DFT results

ThBN (Cmcm), element: B; PET-MAD, harmonic, on a structure that the potential relaxed and DFT didn't; MLIP-predicted lowest ω_opt(Γ) (< 0 if imaginary) 101 cm^-1; highest Γ-point phonon frequency without LO-TO splitting (machine-learning potential) 960 cm^-1; phonon ω_min over cell-doubling q (ML potential, < 0 if imaginary) 67 cm^-1; MLIP minimum phonon frequency ω_min (negative if imaginary, otherwise 0) 0 cm^-1; maximum phonon frequency (machine-learning potential) 961 cm^-1; average phonon frequency from a machine-learning interatomic potential 386 cm^-1
Tl7Rb (P4/mmm), element: Rb; PET-MAD, harmonic (on a structure that the potential relaxed and DFT didn't); MLIP-predicted lowest ω_opt(Γ) (< 0 if imaginary) -6 cm^-1; highest Γ-point phonon frequency without LO-TO splitting (machine-learning potential) 91 cm^-1; phonon ω_min over cell-doubling q (ML potential, < 0 if imaginary) 5 cm^-1; MLIP minimum phonon frequency ω_min (negative if imaginary, otherwise 0) -6 cm^-1; maximum phonon frequency (machine-learning potential) 99 cm^-1
PdLi3HF2 (R3m); a learned potential, harmonic, on a structure that the potential relaxed and DFT didn't; MLIP-predicted lowest ω_opt(Γ) (< 0 if imaginary) 66 cm^-1; highest Γ-point phonon frequency without LO-TO splitting (machine-learning potential) 1064 cm^-1; phonon ω_min over cell-doubling q (ML potential, < 0 if imaginary) 34 cm^-1; MLIP minimum phonon frequency ω_min (negative if imaginary, otherwise 0) 0 cm^-1; maximum phonon frequency (machine-learning potential) 1198 cm^-1; average phonon frequency from a machine-learning interatomic potential 377 cm^-1
YPt5 (P6/mmm), element: Y; PET-MAD, harmonic, on a structure that the potential relaxed and DFT didn't; MLIP-predicted lowest ω_opt(Γ) (< 0 if imaginary) -42 cm^-1; highest Γ-point phonon frequency without LO-TO splitting (machine-learning potential) 248 cm^-1; phonon ω_min over cell-doubling q (ML potential, < 0 if imaginary) -37 cm^-1; MLIP minimum phonon frequency ω_min (negative if imaginary, otherwise 0) -42 cm^-1; maximum phonon frequency (machine-learning potential) 261 cm^-1